{"compound": "loss of the CH3C(CH2)CHC(CH2)CH2 ligand from Ru(CH3C(CH2)CHC(CH2)CH2)* to the Ru(10-15) surface, leaving Ru*", "method": "r2SCAN+rVV10//rev-vdW-DF2", "remark": "the same calculation in rev-vdW-DF2 missed its lab check; an earlier saddle may be higher; no saddle, and the path may rise further", "Ea along the proposed path (from the adsorbed reactant) [eV]": 0.55}
{"compound": "Ir(111) with adsorbed CCHCHCHCHC", "method": "r2SCAN+rVV10//rev-vdW-DF2", "remark": "the same calculation in rev-vdW-DF2 missed its lab check", "ΔEf [CH4(g)/H2(g) reference] [eV]": 5.76}
{"compound": "OH-terminated m-HfO2(-111) (terminal OH: 2.3 nm⁻², bridging OH: 2.3 nm⁻²)", "system": "O atom (bonded to C) of intact adsorbed tricarbonyl(2,3-dimethylbutadiene)ruthenium, 0.76 nm⁻² coverage", "method": "r2SCAN on r2SCAN+rVV10 geometries", "Bader atomic charge q(O) in the electronic ground state [e]": -1.14, "Bader atomic charge q(O) in the core-hole final state, hole charge counted [e]": -0.68, "gain in QTAIM electron population of the adsorbate due to the core hole (exaggerates the charge transfer)": 0.07}
{"compound": "Si(100)-2×1:H, with a single H on every dimer atom", "system": "PH3 adsorbed, surface cell area 1.18 nm²", "method": "transition-state theory on optB88-vdW//r2SCAN+rVV10", "remark": "not checked against measurements", "log10 of the molecular desorption rate constant in s⁻¹ at 150 °C": 12.5, "log10 of the molecular desorption rate constant in s⁻¹ at 250 °C": 12.9}
{"compound": "PbCl3⁻ (aq)", "system": "singlet, trigonal-pyramidal structure", "method": "B3LYP-D4/C-PCM with no outer waters", "highest harmonic vibrational frequency [cm^-1]": 210}
{"compound": "P42/nmc-phase ZrO2 whose cation sites are 18.8% Al and whose O sites are 4.69% vacant, the vacancies compensating the dopant", "system": "fully relaxed, single Zr26Al6O61 SQS", "method": "r2SCAN+rVV10", "remark": "the tetragonal cell is distorted, and is tetragonal only on average", "calculated density [g/cm³]": 5.556, "effective polar phonon frequency [cm^-1]": 291}
{"compound": "amorphous In2O3 with one O atom replaced by F", "system": "O site, originally CN = 3 with r(O–In) = 2.09, 2.10, 2.17 Å", "method": "HSE06 (relaxed in HSE06)", "remark": "a learned potential made the glass; not checked against measurements; one site in one model", "(+/−) level's depth below the conduction band minimum [eV]": -1.21}
{"compound": "α-cristobalite SiO2(101) with 4.9 single silanols per nm²", "system": "O atom (in Cl3H2Hf2O3; bonded to H and 2 Hf) of the adsorbed product of the step Hf-O-H* + HfCl4 → Hf-O-HfCl3* + HCl (earlier: HfCl4 binds at O-H and loses Cl as HCl, then H2O replaces the grafted group's Cl with OH, releasing HCl (three times)), coverage 0.61 per nm²", "method": "PBEsol ΔSCF on r2SCAN+rVV10 geometries", "remark": "its lab check passed, but had no case like this; the product may have lower forms", "O 1s core ionization energy (relative to the vacuum level of the surface with no adsorbate, calibrated using one experimental peak) [eV]": 538.52, "O 1s chemical shift referenced to the substrate's own O 1s line [eV]": 0.57}
{"compound": "adsorbate-free Pt(111)", "system": "one impact of a neutral 6.8 eV Xe atom, θi = 45° from the normal, impact parameters b1 = 1.53 Å and b2 = 1.54 Å (both top-layer Pt), Ts = 0 K, depth = 0 at the topmost host atom, negative above", "method": "r2SCAN molecular dynamics", "remark": "one trajectory, not a mean", "shortest projectile–atom distance in the 1.3 fs snapshot [Å]": 4.46, "shortest projectile–atom distance in the 24 fs snapshot [Å]": 4.01, "shortest projectile–atom distance in the 44.4 fs snapshot [Å]": 3.68, "shortest projectile–atom distance in the 64.9 fs snapshot [Å]": 3.28, "shortest projectile–atom distance in the 85.6 fs snapshot [Å]": 2.73, "shortest projectile–atom distance in the 107.6 fs snapshot [Å]": 2.29}
{"compound": "adsorbate-free Mo(110) surface", "system": "ordered monolayer of the phosphonic acid C4H11O3P (R-PO(OH)2 → RPO3* + H2, R = butyl)", "method": "r2SCAN+rVV10 on rev-vdW-DF2 geometries", "remark": "not checked against measurements; a small difference, which magnifies errors", "differential reaction energy per molecule from 3.58 to 4.09 molecules/nm² (negative = favorable) [eV]": -3.0, "differential reaction energy per molecule from 4.09 to 4.77 molecules/nm² (negative = favorable) [eV]": -3.0}
{"compound": "gas-phase reaction SiH3Me → SiH2Me + H", "method": "a collision-limit estimate on r2SCAN-D4//PBE0-D3(BJ)", "remark": "not checked against measurements", "log10 of an upper bound on the high-pressure rate constant in s⁻¹ at 200 °C": -23.5, "log10 of an upper bound on the high-pressure rate constant in s⁻¹ at 300 °C": -16.3, "log10 of an upper bound on the high-pressure rate constant in s⁻¹ at 400 °C": -11.3}
{"compound": "Pca2_1 HfO2:(La,Gd) with 3.12% La and 3.12% Gd on the cation sublattice and 1.56% charge-compensating V_O on the O sublattice", "system": "at zero stress, one Hf30LaGdO63 SQS realization, spatially uniform switching, roles of polar and spacer layers exchanged", "method": "r2SCAN+rVV10", "remark": "this method missed its lab check; another path to the same state is lower; real films switch at far lower fields", "intrinsic Ec from the steepest slope of the path (forward) [MV/cm]": 16.9, "backward-switching intrinsic Ec, from the steepest gradient of the energy–polarization path [MV/cm]": 14.6}
{"compound": "hydrogenated amorphous silicon carbonitride (SiCN:H) with 39% H (modelled as Si36N22C28H54)", "system": "one NH3 molecule, at one cell's bottleneck, in a ring of 12 Si, 5 C and 7 N atoms, centred 1.38 Å from the nearest atom of the undisturbed glass, closest contact H to H 1.83 Å", "method": "r2SCAN+rVV10", "remark": "not checked against measurements; the glass is a bond-switching model; a lower path may be missing", "activation energy for permeation, from the gas phase to the top of the easiest path through the glass [eV]": 1.17, "ETS − E_min for diffusion (TS: highest point of the easiest path through the glass, min: lowest-energy site) [eV]": 1.75, "zero-point energy correction to the permeation barrier [eV]": 0.13}
{"compound": "GaP", "system": "substitutional O on the P site next to a Ga vacancy, most stable geometry for each charge state", "method": "r²SCAN", "remark": "not checked against measurements", "lowest principal value of the force dipole tensor at defect charge q = -2, Fermi level at the top of the valence band (positive when it dilates the crystal) [eV]": -15.8, "median eigenvalue of Pij for q = -2 and EF = Ev (positive = lattice expansion) [eV]": -15.8, "largest principal value of the elastic dipole tensor in charge state -2 with the Fermi level at the VBM (positive for lattice expansion) [eV]": -8.6}
{"compound": "RuAl", "space_group": "Pm-3m", "system": "freestanding 0.78 nm thick membrane with (111) surface orientation, made, 9 atomic layers, Al-terminated on both sides, ordered O adlayer of 6.5 atoms/nm² on the top surface", "method": "r²SCAN", "remark": "this method missed its lab check on elements' work functions", "average work function of the top and bottom surfaces [eV]": 5.19}
{"compound": "aqueous cleavage of the Si-C bond of Si(OH)3-CH2Cl (a cluster model of a low-k film, as made or after a plasma) by HF2⁻", "system": "3 added explicit waters, c(etchant) = 1 mol/L, along the associative path", "method": "PBE0-D3(BJ)/SMD//B3LYP-D4", "remark": "this method missed its lab check", "largest free energy barrier at 25 °C measured from the reactants or any preceding minimum [kJ/mol]": 129.2, "log10 k (Eyring, per bond, k in s⁻¹, 25 °C, 1 M etchant)": -9.8}
{"compound": "monoclinic (P21/c) ZrO2 with Ce on 12.5% of the cation sites", "system": "stress-free, one quasi-random Zr28Ce4O64 cell", "method": "r2SCAN+rVV10", "remark": "not checked against measurements", "isotropic aggregate bulk modulus, (KV + KR)/2 [GPa]": 166, "isotropic aggregate shear modulus, (GV + GR)/2 [GPa]": 45}
{"compound": "m-phase HfO2 (P21/c) with a silicon content of 3.12% of all cations", "system": "fully relaxed, single Hf31SiO64 SQS", "method": "HSE06", "remark": "not checked against measurements", "shortest pseudocubic lattice parameter [Å]": 5.115, "intermediate pseudocubic lattice constant [Å]": 5.146, "longest pseudocubic lattice parameter [Å]": 5.320}
{"compound": "underdense amorphous InGaZnO4 of density 4.75 g/cm³", "system": "Zn atom (bonded to 4 O; 3.92 Å from the defect) at an O vacancy (charge +2; the missing O was bonded to 1 In and 3 Zn; nearest metals In at 2.0 Å, Zn at 2.0 Å, Zn at 2.3 Å, Zn at 3.1 Å and Zn at 3.2 Å)", "method": "r²SCAN", "remark": "such values missed their lab check; a learned potential made the glass", "⁶⁷Zn quadrupole coupling constant (C_Q) [MHz]": 39.0, "quadrupole asymmetry parameter η": 0.52}
{"compound": "amorphous Si3N4 with 4.3 NH2 and 4.3 NH per nm²", "system": "dimethylbis(methylcyclopentadienyl)hafnium adsorbed on a full inhibitor layer of acetylacetone (enol) (bound by Hacac + NH2* → C5H7O2* + NH3; 3.4 per nm²), less one molecule per cell,, 1.16 nm² cell, gas at 10 Pa", "method": "transition-state theory on HSE06-D3(BJ)//r2SCAN+rVV10", "remark": "not checked against measurements; one patch of a glass that a learned potential made; the slab has a lower form; with estimated vibrations", "log10(equilibrium coverage) of the molecularly adsorbed species at 250 °C, as a fraction of sites and with reactions neglected": -6.4}
{"compound": "hybrid organosilica glass (SiCOH) with CH2 substituted for one in four bridging oxygens (simulation cell Si32C16O48H32)", "system": "reaction Si-C + NH3 → Si-NH2 + H-C of one molecule with one Si-C bond, representative scissile bond of 1.85 Å, attacked Si center bearing 2 O and 2 C, departing C bearing 2 H and 2 Si, angled 110°, 110° and 111° from that bond", "method": "r2SCAN+rVV10", "remark": "the glass is a bond-switching model", "theoretical zone-center band gap of the bare supercell before adding the molecule [eV]": 5.50, "theoretical reactant-state energy gap of the cell at the Gamma point (molecule alongside) [eV]": 5.51, "theoretical zone-centre energy gap of the cell at the reaction's saddle point [eV]": 4.66, "theoretical supercell band gap at Γ in the product state [eV]": 5.11}
{"compound": "freestanding (110)-oriented tetragonal ZrO2 (P42/nmc) thin film with a thickness of 4 cation layers", "system": "(a, b, c) = (3.6, 3.6, 5.2) Å for indexing, 2:1 F-for-O exchange on both faces, 2 O replaced per face per 26 Å² cell", "method": "r2SCAN+rVV10", "remark": "not checked against measurements; the film left that phase as it relaxed, and what it became depends on the search", "mean bond distance from surface F to its 2 nearest-neighbor cations [Å]": 2.11, "average net atomic charge (Bader) of surface fluorine with 2 cation neighbors [e]": -0.75, "mean bond distance from surface O to its 3 nearest-neighbor cations [Å]": 2.07, "average net atomic charge (Bader) of surface oxygen with 3 cation neighbors [e]": -1.29}
{"compound": "4H-SiC", "space_group": "P63mc", "system": "As on Si's site next to a vacancy of C, on the hexagonal site of Si and the quasi-cubic site of C, net spin 0 μB at charge +3 and 1 μB at charge +2", "method": "HSE06", "remark": "the pair isn't bound at some charges; such barriers missed their lab check, and real ones can be far lower", "Marcus activation energy for electron capture by the defect in charge state +3 [eV]": 1.65, "hole capture barrier Eb (classical, CCD, initial charge state q = +2) [eV]": 0.03, "activation barrier for capture of a hole at charge +2, Marcus model [eV]": 0.03}
{"compound": "silicon adatom on the platinum-terminated (101) face of Pt2Si in the I4/mmm structure", "system": "unreconstructed surface, lowest-energy termination", "method": "r²SCAN", "remark": "this method missed its lab check on pure metals' adatoms; this ideal face wouldn't be stable in equilibrium", "Em∥, migration barrier in the [010] direction [eV]": 0.38, "Q∥ (E_f + Em) for diffusion parallel to [010], stoichiometric crystal at 300 °C [eV]": 1.42, "hopping barrier across [010] [eV]": 0.38, "diffusion activation energy Q = E_f + Em across [010], stoichiometric crystal at 300 °C [eV]": 1.42}